DFT results

Boltzmann equation in r2SCAN predicts that Be₄Pb₂O₇ (P6₃mc, #186) (temperature: 300) has a mean lattice thermal conductivity in r2SCAN at 300 K of 2.06 W/(m K), a lattice thermal conductivity in its worst direction at 300 K by the Boltzmann equation in r2SCAN of 1.95 W/(m K), a ratio of the best direction's lattice thermal conductivity to the worst's at 300 K by the Boltzmann equation in r2SCAN of 1.08, a mean width of the phonons, as a share of their frequency, in r2SCAN at 300 K of 4.3 % and a share of the lattice thermal conductivity that is tunnelling between modes at 300 K by the Boltzmann equation in r2SCAN of 25.44 %.
harmonic phonons in HSE06 (as a correction to r2SCAN's) predicts that W₃VMg₃Cs₃O₁₆ (R3c, #161) (element: Mg) (remark: relaxed again to a c axis 9% longer than its try's) has a lowest optical phonon at Γ (negative if imaginary) by HSE06 of 21 cm⁻¹, a highest phonon at Γ without the LO shift by HSE06 of 1025 cm⁻¹, a lowest phonon among the waves that double the cell (negative if imaginary) by HSE06 of 24 cm⁻¹, a most imaginary phonon (negative, or 0 if there is none) by HSE06 of 0 cm⁻¹, a top of the phonon spectrum by HSE06 of 1026 cm⁻¹ and a mean phonon frequency by HSE06 of 357 cm⁻¹.
r2SCAN meta-GGA gives Zn₄Cd₃HgMg₄As₈ (I4₁, #80) (temperature: 300) a lattice thermal conductivity along c at 300 K by the Boltzmann equation in r2SCAN of 0.42 W/(m K).
r2SCAN meta-GGA gives Co₂LuSi₂ (Pbcm, #57) a volume of 13.5 Å³ per atom.